Relaxed structures from a DFT study of Sb on Si's site next to interstitial Si in Si (Fd-3m)

They can include metastable forms and reference structures, such as a clean host or a free molecule. Learned potentials proposed many of the starting structures, and made any amorphous part.

A periodic cell (SbSi216, charge +1), relaxed in HSE06:
217
Lattice="16.3327 0 0 0 0 16.3327 0 -16.3327 0" pbc="T T T"
Si 11.557 -15.654 0.691
Si 0.685 -15.649 0.696
Si 6.151 -15.645 0.707
Si 3.409 -12.92 0.695
Si 8.849 -12.924 0.682
Si 14.291 -12.924 0.69
Si 0.685 -10.195 0.697
Si 6.127 -10.204 0.683
Si 11.568 -10.202 0.68
Si 3.406 -7.483 0.684
Si 8.847 -7.484 0.681
Si 14.289 -7.494 0.692
Si 0.68 -4.772 0.691
Si 6.127 -4.764 0.683
Si 11.564 -4.766 0.682
Si 3.413 -2.042 0.695
Si 8.848 -2.044 0.682
Si 14.288 -2.046 0.686
Si 4.768 -14.289 2.049
Si 10.202 -14.287 2.044
Si 15.65 -14.287 2.047
Si 7.486 -11.565 2.043
Si 12.926 -11.56 2.041
Si 4.766 -8.844 2.043
Si 10.207 -8.844 2.042
Si 2.044 -6.126 2.046
Si 7.486 -6.125 2.043
Si 12.927 -6.126 2.042
Si 4.769 -3.408 2.048
Si 10.205 -3.407 2.04
Si 15.651 -3.406 2.044
Si 2.046 -0.682 2.049
Si 7.492 -0.684 2.048
Si 12.927 -0.68 2.043
Si 2.044 -11.562 2.05
Si 15.65 -8.85 2.05
Si 3.406 -15.652 3.406
Si 8.835 -15.648 3.391
Si 14.285 -15.649 3.401
Si 0.68 -12.926 3.403
Si 6.126 -12.924 3.405
Si 11.566 -12.92 3.395
Si 3.405 -10.202 3.405
Si 8.846 -10.204 3.402
Si 14.288 -10.209 3.405
Si 0.68 -7.49 3.394
Si 6.125 -7.484 3.404
Si 11.567 -7.485 3.403
Si 3.406 -4.765 3.405
Si 8.846 -4.765 3.403
Si 14.287 -4.766 3.4
Si 0.68 -2.045 3.403
Si 6.126 -2.044 3.405
Si 11.56 -2.043 3.395
Si 15.646 -6.143 4.745
Si 10.176 -0.685 4.732
Si 2.045 -14.285 4.759
Si 7.488 -14.287 4.758
Si 12.92 -14.283 4.75
Si 4.766 -11.563 4.763
Si 10.205 -11.567 4.761
Si 15.649 -11.569 4.762
Si 2.042 -8.84 4.757
Si 7.486 -8.844 4.763
Si 12.926 -8.85 4.762
Si 4.762 -6.127 4.765
Si 10.207 -6.125 4.764
Si 2.038 -3.409 4.761
Si 7.484 -3.407 4.761
Si 12.92 -3.403 4.752
Si 4.764 -0.682 4.765
Si 15.643 -0.686 4.754
Si 6.135 -15.654 6.114
Si 0.672 -15.647 6.105
Si 11.503 -15.629 6.06
Si 3.404 -12.925 6.119
Si 8.839 -12.92 6.122
Si 14.284 -12.929 6.118
Si 0.676 -10.195 6.108
Si 6.123 -10.202 6.124
Si 11.566 -10.209 6.123
Si 3.402 -7.487 6.124
Si 8.847 -7.485 6.123
Si 14.288 -7.491 6.118
Si 0.676 -4.791 6.094
Si 6.126 -4.766 6.121
Si 11.567 -4.763 6.123
Si 3.403 -2.052 6.124
Si 8.839 -2.043 6.116
Si 14.261 -2.025 6.111
Si 15.608 -3.438 7.44
Si 12.854 -0.633 7.41
Si 4.789 -14.278 7.464
Si 10.194 -14.283 7.476
Si 15.66 -14.284 7.469
Si 7.484 -11.56 7.482
Si 12.928 -11.57 7.484
Si 2.049 -11.54 7.462
Si 4.766 -8.842 7.484
Si 10.206 -8.85 7.482
Si 15.651 -8.846 7.481
Si 2.039 -6.129 7.477
Si 7.485 -6.126 7.483
Si 12.922 -6.138 7.478
Si 4.77 -3.407 7.485
Si 10.196 -3.403 7.477
Si 7.486 -0.68 7.483
Si 2.057 -0.644 7.464
Si 0.773 -2.158 8.721
Si 3.453 -15.655 8.822
Si 8.844 -15.649 8.842
Si 14.214 -15.597 8.771
Si 0.668 -12.884 8.806
Si 6.134 -12.924 8.847
Si 11.562 -12.929 8.84
Si 3.408 -10.201 8.847
Si 8.849 -10.209 8.844
Si 14.286 -10.203 8.842
Si 0.685 -7.491 8.839
Si 6.136 -7.494 8.845
Si 11.562 -7.491 8.844
Si 3.434 -4.797 8.833
Si 8.844 -4.766 8.843
Si 14.288 -4.792 8.844
Si 6.13 -2.046 8.844
Si 11.555 -2.025 8.817
Si 14.802 -1.449 9.359
Si 2.182 -14.14 10.076
Si 7.491 -14.287 10.206
Si 12.912 -14.284 10.216
Si 10.205 -11.569 10.205
Si 15.654 -11.552 10.21
Si 4.791 -11.543 10.205
Si 2.046 -8.844 10.206
Si 7.494 -8.849 10.206
Si 12.925 -8.846 10.207
Si 4.783 -6.142 10.211
Si 10.189 -6.143 10.202
Si 15.648 -6.15 10.205
Si 2.084 -3.447 10.232
Si 7.488 -3.406 10.207
Si 12.883 -3.438 10.164
Si 4.784 -0.682 10.217
Si 10.198 -0.686 10.199
Si 0.181 -1.646 11.071
Si 6.14 -15.649 11.574
Si 11.548 -15.647 11.561
Sb 0.732 -15.548 11.622
Si 3.451 -12.885 11.591
Si 8.847 -12.926 11.569
Si 14.25 -12.883 11.557
Si 0.682 -10.195 11.571
Si 6.141 -10.195 11.574
Si 11.552 -10.195 11.565
Si 3.411 -7.491 11.57
Si 8.838 -7.49 11.569
Si 14.283 -7.491 11.574
Si 0.682 -4.803 11.571
Si 6.135 -4.772 11.569
Si 11.537 -4.791 11.565
Si 3.439 -2.052 11.582
Si 8.846 -2.045 11.569
Si 14.163 -2.158 11.662
Si 4.789 -14.286 12.939
Si 10.202 -14.285 12.934
Si 2.043 -11.552 12.932
Si 7.494 -11.562 12.932
Si 12.905 -11.54 12.938
Si 4.771 -8.846 12.934
Si 10.2 -8.84 12.931
Si 15.65 -8.844 12.935
Si 2.051 -6.142 12.94
Si 7.49 -6.127 12.933
Si 12.921 -6.129 12.928
Si 4.789 -3.415 12.943
Si 10.204 -3.409 12.927
Si 7.493 -0.682 12.934
Si 12.907 -0.643 12.946
Si 15.676 -3.447 12.973
Si 15.519 -14.14 13.071
Si 2.201 -0.724 13.09
Si 8.85 -15.652 14.295
Si 14.266 -15.655 14.342
Si 0.702 -12.885 14.34
Si 6.139 -12.92 14.298
Si 11.563 -12.925 14.293
Si 3.41 -10.203 14.299
Si 8.849 -10.202 14.294
Si 14.291 -10.201 14.297
Si 0.681 -7.491 14.3
Si 6.128 -7.483 14.295
Si 11.567 -7.488 14.291
Si 3.406 -4.765 14.295
Si 8.849 -4.765 14.295
Si 14.277 -4.798 14.324
Si 0.693 -2.052 14.327
Si 11.568 -2.052 14.292
Si 6.139 -2.042 14.302
Si 3.493 -15.623 14.382
Si 2.05 -14.286 15.678
Si 7.493 -14.289 15.657
Si 12.908 -14.278 15.678
Si 4.768 -11.567 15.657
Si 10.206 -11.562 15.655
Si 15.649 -11.543 15.68
Si 2.045 -8.846 15.66
Si 7.487 -8.844 15.655
Si 12.928 -8.842 15.655
Si 4.767 -6.125 15.656
Si 10.209 -6.127 15.652
Si 15.655 -6.143 15.672
Si 2.054 -3.415 15.678
Si 7.492 -3.408 15.658
Si 12.928 -3.407 15.659
Si 4.815 -0.687 15.704
Si 10.209 -0.682 15.653
Si 15.661 -0.682 15.673

A periodic cell (SbSi216, charge +2, net moment 1 μB), relaxed in HSE06:
217
Lattice="16.3327 0 0 0 0 16.3327 0 -16.3327 0" pbc="T T T"
Si 11.531 -15.661 0.719
Si 0.72 -15.627 0.741
Si 6.126 -15.649 0.688
Si 3.408 -12.922 0.69
Si 8.841 -12.927 0.685
Si 14.299 -12.892 0.719
Si 0.684 -10.2 0.69
Si 6.126 -10.207 0.684
Si 11.565 -10.202 0.685
Si 3.407 -7.491 0.684
Si 8.846 -7.488 0.684
Si 14.287 -7.488 0.688
Si 0.674 -4.794 0.709
Si 6.13 -4.769 0.684
Si 11.56 -4.77 0.69
Si 14.265 -2.082 0.741
Si 3.432 -2.035 0.709
Si 8.838 -2.045 0.69
Si 4.766 -14.289 2.047
Si 2.042 -11.565 2.047
Si 7.484 -11.566 2.045
Si 4.766 -8.849 2.045
Si 10.205 -8.846 2.045
Si 15.652 -8.845 2.048
Si 7.488 -6.128 2.045
Si 12.928 -6.127 2.047
Si 10.203 -3.403 2.047
Si 7.483 -0.681 2.048
Si 10.185 -14.284 2.064
Si 15.644 -14.282 2.065
Si 12.922 -11.547 2.064
Si 2.05 -6.142 2.057
Si 4.78 -3.412 2.057
Si 15.658 -3.426 2.073
Si 2.064 -0.687 2.073
Si 12.92 -0.673 2.065
Si 8.836 -15.653 3.414
Si 3.418 -15.649 3.419
Si 14.288 -15.65 3.417
Si 0.684 -12.922 3.411
Si 6.126 -12.928 3.404
Si 11.565 -12.927 3.409
Si 3.405 -10.207 3.405
Si 8.845 -10.207 3.404
Si 14.291 -10.198 3.414
Si 0.682 -7.493 3.41
Si 6.126 -7.488 3.404
Si 11.566 -7.488 3.404
Si 3.406 -4.768 3.407
Si 8.845 -4.767 3.405
Si 14.287 -4.78 3.419
Si 0.684 -2.045 3.414
Si 6.131 -2.044 3.41
Si 11.56 -2.045 3.411
Si 2.044 -14.288 4.765
Si 7.485 -14.287 4.765
Si 12.925 -14.287 4.77
Si 4.766 -11.567 4.762
Si 10.205 -11.566 4.766
Si 15.652 -11.564 4.767
Si 2.046 -8.847 4.764
Si 7.486 -8.847 4.764
Si 12.926 -8.847 4.765
Si 4.766 -6.128 4.765
Si 10.205 -6.128 4.762
Si 15.654 -6.135 4.768
Si 2.047 -3.408 4.766
Si 7.486 -3.408 4.764
Si 12.926 -3.406 4.765
Si 4.773 -0.683 4.768
Si 10.202 -0.681 4.767
Si 15.653 -0.682 4.767
Si 0.682 -15.651 6.12
Si 6.133 -15.653 6.116
Si 11.562 -15.649 6.124
Si 3.407 -12.927 6.12
Si 8.846 -12.928 6.124
Si 14.287 -12.923 6.124
Si 0.682 -10.202 6.119
Si 6.126 -10.208 6.124
Si 11.566 -10.207 6.124
Si 3.406 -7.488 6.124
Si 8.846 -7.488 6.124
Si 14.291 -7.495 6.117
Si 0.686 -4.773 6.12
Si 6.126 -4.767 6.124
Si 11.566 -4.769 6.12
Si 3.411 -2.048 6.12
Si 8.84 -2.044 6.119
Si 14.29 -2.044 6.12
Si 4.784 -14.284 7.466
Si 10.203 -14.289 7.484
Si 15.657 -14.285 7.473
Si 2.05 -11.555 7.47
Si 7.488 -11.567 7.483
Si 12.928 -11.565 7.484
Si 4.767 -8.846 7.483
Si 10.205 -8.849 7.483
Si 15.654 -8.843 7.477
Si 2.045 -6.128 7.484
Si 7.485 -6.128 7.483
Si 12.923 -6.146 7.466
Si 4.766 -3.407 7.484
Si 10.193 -3.412 7.47
Si 15.649 -3.413 7.468
Si 2.051 -0.678 7.468
Si 7.482 -0.683 7.477
Si 12.923 -0.686 7.473
Si 3.441 -15.664 8.809
Si 8.831 -15.649 8.832
Si 14.264 -15.626 8.824
Si 0.674 -12.902 8.818
Si 6.13 -12.927 8.843
Si 11.56 -12.922 8.842
Si 3.406 -10.205 8.844
Si 8.845 -10.207 8.844
Si 14.287 -10.193 8.832
Si 0.686 -7.492 8.838
Si 6.126 -7.488 8.844
Si 11.566 -7.491 8.843
Si 3.408 -4.77 8.842
Si 8.843 -4.768 8.844
Si 14.302 -4.803 8.809
Si 0.706 -2.068 8.813
Si 6.13 -2.048 8.838
Si 11.541 -2.035 8.818
Si 2.141 -14.21 10.109
Si 12.849 -3.503 10.109
Si 15.662 -0.691 10.123
Si 7.485 -14.288 10.205
Si 12.918 -14.28 10.206
Si 4.78 -11.555 10.2
Si 10.203 -11.565 10.208
Si 15.658 -11.538 10.186
Si 2.047 -8.845 10.203
Si 7.486 -8.847 10.204
Si 12.926 -8.847 10.205
Si 4.766 -6.128 10.205
Si 10.193 -6.142 10.2
Si 15.649 -6.144 10.199
Si 2.047 -3.409 10.203
Si 7.484 -3.408 10.203
Si 4.782 -0.678 10.199
Si 10.177 -0.687 10.186
Si 11.509 -15.627 11.53
Si 0.772 -15.527 11.478
Si 14.265 -12.871 11.53
Si 0.706 -4.799 11.544
Si 3.437 -2.068 11.544
Si 14.165 -2.133 11.478
Si 6.13 -15.651 11.567
Si 3.432 -12.902 11.576
Si 8.838 -12.922 11.566
Si 0.684 -10.198 11.566
Si 6.131 -10.202 11.568
Si 11.56 -10.2 11.566
Si 3.412 -7.492 11.564
Si 8.84 -7.493 11.568
Si 14.29 -7.492 11.567
Si 6.13 -4.773 11.564
Si 11.541 -4.794 11.576
Si 8.836 -2.045 11.566
Si 16.023 -1.053 12.559
Si 15.761 -14.123 12.822
Si 12.761 -0.79 12.822
Si 4.776 -14.285 12.926
Si 10.185 -14.282 12.938
Si 7.483 -11.564 12.931
Si 2.064 -11.538 12.925
Si 12.921 -11.547 12.938
Si 4.773 -8.843 12.929
Si 10.202 -8.845 12.931
Si 15.653 -8.845 12.93
Si 2.051 -6.144 12.933
Si 7.482 -6.135 12.929
Si 12.923 -6.138 12.926
Si 15.662 -3.489 12.92
Si 4.782 -3.413 12.933
Si 10.177 -3.426 12.925
Si 2.127 -0.691 12.92
Si 7.483 -0.682 12.93
Sb 14.295 -15.657 14.288
Si 3.426 -15.626 14.319
Si 8.833 -15.649 14.295
Si 0.72 -12.871 14.317
Si 6.126 -12.923 14.295
Si 11.53 -12.892 14.283
Si 3.418 -10.193 14.296
Si 8.836 -10.198 14.291
Si 14.288 -10.194 14.295
Si 0.682 -7.492 14.293
Si 6.133 -7.495 14.292
Si 11.562 -7.488 14.295
Si 3.441 -4.803 14.28
Si 8.831 -4.78 14.296
Si 14.264 -4.788 14.319
Si 11.509 -2.081 14.318
Si 6.13 -2.044 14.293
Si 0.772 -2.133 14.418
Si 2.044 -14.28 15.664
Si 7.48 -14.287 15.658
Si 4.766 -11.565 15.655
Si 10.185 -11.547 15.66
Si 15.644 -11.547 15.662
Si 2.044 -8.847 15.656
Si 7.485 -8.847 15.657
Si 12.925 -8.842 15.658
Si 4.784 -6.146 15.66
Si 10.203 -6.127 15.655
Si 15.657 -6.138 15.659
Si 2.141 -3.503 15.734
Si 7.485 -3.406 15.656
Si 12.918 -3.406 15.664
Si 4.777 -0.686 15.659
Si 10.185 -0.673 15.662
Si 12.807 -14.169 15.775
Si 15.761 -0.79 15.822

A periodic cell (SbSi216, charge +3), relaxed in HSE06:
217
Lattice="16.3327 0 0 0 0 16.3327 0 -16.3327 0" pbc="T T T"
Si 11.567 -15.651 0.684
Si 0.681 -15.649 0.69
Si 6.131 -15.646 0.687
Si 3.407 -12.924 0.684
Si 8.848 -12.926 0.681
Si 14.289 -12.926 0.685
Si 0.682 -10.2 0.688
Si 6.127 -10.206 0.682
Si 11.566 -10.207 0.681
Si 3.403 -7.491 0.686
Si 8.847 -7.488 0.682
Si 14.286 -7.493 0.688
Si 0.677 -4.771 0.686
Si 6.127 -4.768 0.687
Si 11.565 -4.769 0.686
Si 3.404 -2.044 0.689
Si 8.847 -2.044 0.697
Si 14.286 -2.047 0.687
Si 4.766 -14.286 2.04
Si 10.209 -14.286 2.037
Si 15.65 -14.286 2.042
Si 2.043 -11.565 2.041
Si 7.489 -11.566 2.039
Si 12.927 -11.565 2.041
Si 4.768 -8.847 2.042
Si 10.207 -8.847 2.041
Si 15.65 -8.847 2.041
Si 2.043 -6.129 2.042
Si 7.489 -6.128 2.044
Si 12.927 -6.129 2.042
Si 4.766 -3.407 2.043
Si 10.209 -3.407 2.046
Si 15.65 -3.407 2.041
Si 2.042 -0.68 2.042
Si 7.484 -0.681 2.041
Si 12.928 -0.68 2.041
Si 3.404 -15.65 3.394
Si 8.847 -15.65 3.386
Si 14.286 -15.646 3.396
Si 0.677 -12.922 3.397
Si 6.127 -12.926 3.396
Si 11.565 -12.924 3.397
Si 3.403 -10.202 3.397
Si 8.847 -10.206 3.401
Si 14.286 -10.201 3.395
Si 0.682 -7.493 3.395
Si 6.127 -7.488 3.401
Si 11.566 -7.486 3.402
Si 3.407 -4.77 3.399
Si 8.849 -4.767 3.402
Si 14.289 -4.768 3.398
Si 0.681 -2.044 3.393
Si 6.131 -2.047 3.396
Si 11.567 -2.042 3.399
Si 2.048 -14.283 4.748
Si 7.501 -14.28 4.744
Si 4.773 -11.555 4.749
Si 15.652 -11.554 4.748
Si 15.645 -6.143 4.745
Si 2.037 -3.408 4.749
Si 4.775 -0.675 4.742
Si 10.193 -0.683 4.745
Si 15.648 -0.685 4.745
Si 12.923 -14.287 4.753
Si 10.209 -11.564 4.759
Si 2.043 -8.846 4.76
Si 7.489 -8.845 4.76
Si 12.927 -8.846 4.76
Si 4.764 -6.13 4.759
Si 10.207 -6.127 4.761
Si 7.487 -3.406 4.758
Si 12.922 -3.411 4.753
Si 6.157 -15.663 6.091
Si 0.661 -15.632 6.095
Si 11.539 -15.642 6.094
Si 3.395 -12.904 6.099
Si 8.848 -12.923 6.118
Si 14.273 -12.899 6.094
Si 0.677 -10.202 6.117
Si 6.127 -10.202 6.12
Si 11.565 -10.202 6.119
Si 3.407 -7.49 6.119
Si 8.848 -7.486 6.121
Si 14.289 -7.49 6.12
Si 0.69 -4.797 6.091
Si 6.134 -4.776 6.112
Si 11.567 -4.767 6.121
Si 3.435 -2.062 6.089
Si 8.848 -2.047 6.116
Si 14.279 -2.034 6.1
Si 4.863 -14.204 7.398
Si 15.65 -14.247 7.442
Si 15.598 -3.478 7.411
Si 2.073 -0.663 7.407
Si 12.875 -0.698 7.439
Si 10.201 -14.285 7.48
Si 2.048 -11.554 7.478
Si 12.923 -11.558 7.482
Si 7.501 -11.55 7.475
Si 4.766 -8.846 7.481
Si 10.209 -8.842 7.481
Si 15.65 -8.847 7.481
Si 2.037 -6.139 7.48
Si 7.487 -6.13 7.482
Si 12.922 -6.135 7.478
Si 4.772 -3.418 7.47
Si 10.203 -3.41 7.478
Si 7.499 -0.676 7.478
Si 14.127 -15.506 8.701
Si 0.741 -2.172 8.716
Si 3.495 -15.562 8.756
Si 8.849 -15.649 8.843
Si 0.661 -12.901 8.826
Si 11.539 -12.899 8.836
Si 3.404 -10.199 8.845
Si 8.847 -10.192 8.844
Si 14.286 -10.202 8.841
Si 0.681 -7.495 8.844
Si 6.131 -7.493 8.841
Si 11.567 -7.49 8.846
Si 3.436 -4.8 8.826
Si 8.848 -4.772 8.841
Si 6.149 -2.072 8.817
Si 11.547 -2.042 8.846
Si 6.157 -12.897 8.858
Si 14.279 -4.788 8.855
Si 7.499 -14.283 10.204
Si 2.073 -14.212 10.191
Si 12.874 -14.244 10.226
Si 10.193 -11.551 10.211
Si 15.648 -11.551 10.212
Si 4.775 -11.547 10.202
Si 2.042 -8.847 10.208
Si 7.484 -8.847 10.208
Si 12.928 -8.847 10.208
Si 4.775 -6.147 10.214
Si 10.193 -6.143 10.205
Si 15.649 -6.143 10.204
Si 2.073 -3.482 10.225
Si 7.499 -3.411 10.212
Si 12.875 -3.45 10.19
Si 2.208 -0.682 10.209
Si 4.848 -0.68 10.208
Si 10.196 -0.68 10.208
Sb 15.535 -0.68 10.208
Si 11.547 -15.651 11.57
Si 6.149 -15.622 11.599
Si 3.435 -12.894 11.59
Si 8.848 -12.922 11.575
Si 14.279 -12.905 11.561
Si 0.681 -10.199 11.572
Si 6.131 -10.201 11.575
Si 11.567 -10.204 11.569
Si 3.404 -7.495 11.571
Si 8.847 -7.502 11.571
Si 14.286 -7.492 11.575
Si 0.661 -4.793 11.589
Si 6.157 -4.797 11.558
Si 11.539 -4.794 11.579
Si 8.849 -2.045 11.572
Si 0.741 -15.521 11.7
Si 14.127 -2.187 11.714
Si 3.495 -2.133 11.66
Si 4.772 -14.276 12.945
Si 10.203 -14.284 12.937
Si 2.037 -11.554 12.936
Si 7.487 -11.564 12.934
Si 12.922 -11.559 12.938
Si 10.209 -8.852 12.935
Si 4.766 -8.848 12.935
Si 15.65 -8.846 12.935
Si 2.048 -6.14 12.938
Si 7.502 -6.144 12.941
Si 12.923 -6.136 12.934
Si 10.201 -3.409 12.936
Si 7.499 -0.685 12.938
Si 15.598 -14.216 13.005
Si 4.864 -3.491 13.018
Si 15.65 -3.447 12.974
Si 2.073 -0.697 13.009
Si 12.875 -0.663 12.977
Si 14.279 -15.66 14.316
Si 3.436 -15.631 14.327
Si 8.848 -15.646 14.299
Si 0.69 -12.897 14.324
Si 6.134 -12.917 14.304
Si 11.567 -12.927 14.294
Si 3.407 -10.204 14.297
Si 8.849 -10.208 14.295
Si 14.289 -10.203 14.295
Si 0.677 -7.492 14.299
Si 6.127 -7.492 14.295
Si 11.565 -7.492 14.297
Si 3.395 -4.79 14.317
Si 8.848 -4.771 14.298
Si 14.273 -4.794 14.322
Si 0.661 -2.062 14.321
Si 11.539 -2.052 14.322
Si 6.157 -2.03 14.325
Si 2.037 -14.285 15.667
Si 7.487 -14.287 15.657
Si 12.922 -14.283 15.662
Si 4.764 -11.564 15.657
Si 10.207 -11.567 15.654
Si 15.645 -11.551 15.67
Si 2.043 -8.847 15.656
Si 7.489 -8.849 15.655
Si 12.927 -8.848 15.656
Si 4.773 -6.139 15.667
Si 10.209 -6.129 15.657
Si 15.652 -6.14 15.667
Si 2.048 -3.411 15.667
Si 7.502 -3.413 15.671
Si 12.923 -3.406 15.663
Si 4.775 -0.687 15.674
Si 10.193 -0.678 15.67
Si 15.649 -0.676 15.67

A periodic cell (SbSi216, charge +3), relaxed in HSE06:
217
Lattice="16.3327 0 0 0 0 16.3327 0 -16.3327 0" pbc="T T T"
Si 11.511 -15.668 0.739
Si 0.727 -15.63 0.732
Si 6.128 -15.649 0.686
Si 3.414 -12.92 0.69
Si 8.837 -12.926 0.685
Si 14.307 -12.872 0.739
Si 0.687 -10.204 0.685
Si 6.126 -10.206 0.683
Si 11.565 -10.198 0.685
Si 3.408 -7.492 0.682
Si 8.846 -7.487 0.683
Si 14.288 -7.489 0.686
Si 0.674 -4.792 0.703
Si 6.132 -4.769 0.682
Si 11.559 -4.775 0.69
Si 14.269 -2.087 0.732
Si 3.431 -2.035 0.703
Si 8.843 -2.048 0.685
Si 4.769 -14.29 2.045
Si 2.044 -11.567 2.044
Si 7.483 -11.565 2.046
Si 4.767 -8.85 2.044
Si 10.204 -8.843 2.046
Si 15.654 -8.846 2.043
Si 7.489 -6.128 2.044
Si 12.93 -6.13 2.045
Si 10.206 -3.405 2.044
Si 7.485 -0.682 2.043
Si 10.173 -14.279 2.077
Si 15.645 -14.29 2.062
Si 12.918 -11.534 2.077
Si 2.054 -6.14 2.052
Si 4.779 -3.415 2.052
Si 15.662 -3.426 2.071
Si 2.066 -0.69 2.071
Si 12.929 -0.674 2.062
Si 8.829 -15.655 3.42
Si 14.29 -15.651 3.418
Si 3.419 -15.649 3.415
Si 0.687 -12.925 3.407
Si 6.126 -12.928 3.404
Si 11.565 -12.926 3.413
Si 3.407 -10.208 3.403
Si 8.846 -10.207 3.403
Si 14.294 -10.19 3.42
Si 0.684 -7.493 3.405
Si 6.128 -7.489 3.402
Si 11.567 -7.487 3.404
Si 3.409 -4.769 3.404
Si 8.847 -4.768 3.403
Si 14.288 -4.78 3.415
Si 0.686 -2.047 3.412
Si 6.132 -2.045 3.405
Si 11.564 -2.048 3.407
Si 2.047 -14.29 4.762
Si 7.481 -14.287 4.769
Si 12.926 -14.287 4.768
Si 4.767 -11.567 4.761
Si 10.204 -11.565 4.767
Si 15.654 -11.567 4.764
Si 2.048 -8.849 4.761
Si 7.487 -8.848 4.763
Si 12.926 -8.842 4.769
Si 4.769 -6.13 4.762
Si 10.206 -6.128 4.761
Si 15.656 -6.135 4.764
Si 2.049 -3.41 4.763
Si 7.488 -3.408 4.761
Si 12.929 -3.408 4.762
Si 4.774 -0.684 4.764
Si 10.206 -0.682 4.764
Si 15.656 -0.684 4.764
Si 0.685 -15.653 6.116
Si 6.131 -15.655 6.118
Si 11.564 -15.649 6.122
Si 3.408 -12.928 6.118
Si 8.846 -12.928 6.123
Si 14.288 -12.925 6.122
Si 0.684 -10.205 6.117
Si 6.128 -10.209 6.122
Si 11.567 -10.206 6.123
Si 3.409 -7.491 6.12
Si 8.848 -7.489 6.122
Si 14.294 -7.492 6.118
Si 0.69 -4.775 6.116
Si 6.13 -4.77 6.12
Si 11.568 -4.769 6.118
Si 3.414 -2.051 6.116
Si 8.844 -2.045 6.117
Si 14.293 -2.046 6.116
Si 4.783 -14.284 7.467
Si 10.204 -14.29 7.481
Si 15.661 -14.287 7.47
Si 2.054 -11.558 7.47
Si 7.489 -11.567 7.482
Si 12.929 -11.565 7.481
Si 4.769 -8.848 7.481
Si 10.206 -8.85 7.482
Si 15.656 -8.846 7.475
Si 2.047 -6.132 7.478
Si 7.487 -6.13 7.481
Si 12.923 -6.144 7.467
Si 4.771 -3.408 7.478
Si 10.197 -3.415 7.47
Si 15.651 -3.415 7.464
Si 2.054 -0.679 7.464
Si 7.485 -0.684 7.475
Si 12.926 -0.689 7.47
Si 3.441 -15.669 8.808
Si 8.834 -15.649 8.83
Si 14.264 -15.625 8.818
Si 0.674 -12.907 8.819
Si 6.132 -12.928 8.841
Si 11.559 -12.92 8.835
Si 3.409 -10.206 8.841
Si 8.847 -10.208 8.843
Si 14.288 -10.195 8.83
Si 0.69 -7.495 8.835
Si 6.13 -7.491 8.841
Si 11.567 -7.493 8.841
Si 3.419 -4.78 8.831
Si 8.845 -4.769 8.841
Si 14.308 -4.802 8.808
Si 0.714 -2.075 8.809
Si 6.134 -2.051 8.835
Si 11.547 -2.035 8.819
Si 2.139 -14.219 10.111
Si 12.858 -3.5 10.111
Si 15.661 -0.689 10.112
Si 7.487 -14.29 10.203
Si 12.919 -14.28 10.198
Si 4.779 -11.558 10.196
Si 10.206 -11.566 10.206
Si 15.662 -11.539 10.184
Si 2.049 -8.847 10.2
Si 7.488 -8.849 10.202
Si 12.929 -8.848 10.203
Si 4.771 -6.132 10.202
Si 10.197 -6.14 10.196
Si 15.651 -6.147 10.195
Si 2.059 -3.42 10.191
Si 7.486 -3.41 10.2
Si 4.786 -0.679 10.195
Si 10.178 -0.69 10.184
Si 0.777 -15.584 11.472
Si 11.518 -15.63 11.523
Si 14.269 -12.879 11.523
Si 0.714 -4.802 11.536
Si 3.441 -2.075 11.536
Si 14.223 -2.138 11.472
Si 6.134 -15.653 11.564
Si 3.431 -12.907 11.576
Si 8.843 -12.925 11.563
Si 0.686 -10.198 11.564
Si 6.132 -10.205 11.566
Si 11.564 -10.204 11.563
Si 3.414 -7.495 11.56
Si 8.844 -7.493 11.565
Si 14.293 -7.495 11.564
Si 6.134 -4.775 11.56
Si 11.546 -4.792 11.576
Si 8.837 -2.047 11.564
Si 15.75 -14.144 12.833
Si 12.783 -0.778 12.833
Si 15.816 -0.844 12.766
Si 4.78 -14.287 12.921
Si 10.188 -14.29 12.937
Si 7.485 -11.567 12.928
Si 2.066 -11.539 12.921
Si 12.929 -11.549 12.937
Si 4.774 -8.846 12.926
Si 10.206 -8.846 12.928
Si 15.656 -8.846 12.927
Si 2.054 -6.147 12.931
Si 7.485 -6.135 12.926
Si 12.926 -6.141 12.921
Si 15.661 -3.498 12.921
Si 4.786 -3.415 12.931
Si 10.179 -3.426 12.921
Si 2.137 -0.689 12.921
Si 7.485 -0.684 12.927
Si 8.831 -15.651 14.292
Si 3.431 -15.625 14.318
Si 0.727 -12.879 14.313
Si 6.128 -12.925 14.294
Si 11.511 -12.872 14.275
Si 3.419 -10.195 14.294
Si 8.829 -10.19 14.288
Si 14.29 -10.192 14.292
Si 0.685 -7.495 14.29
Si 6.131 -7.492 14.288
Si 11.564 -7.489 14.294
Si 3.441 -4.802 14.274
Si 8.834 -4.78 14.294
Si 14.264 -4.792 14.318
Si 11.518 -2.087 14.313
Si 6.134 -2.046 14.29
Sb 14.211 -15.572 14.372
Si 0.777 -2.138 14.359
Si 2.052 -14.28 15.663
Si 7.481 -14.287 15.656
Si 4.769 -11.565 15.653
Si 10.173 -11.534 15.664
Si 15.645 -11.549 15.653
Si 2.047 -8.848 15.654
Si 7.481 -8.842 15.656
Si 12.926 -8.842 15.656
Si 4.783 -6.144 15.659
Si 10.204 -6.129 15.653
Si 15.661 -6.141 15.656
Si 2.139 -3.5 15.724
Si 7.487 -3.408 15.654
Si 12.919 -3.413 15.663
Si 4.78 -0.689 15.656
Si 10.188 -0.674 15.653
Si 12.734 -14.095 15.848
Si 15.75 -0.778 15.799
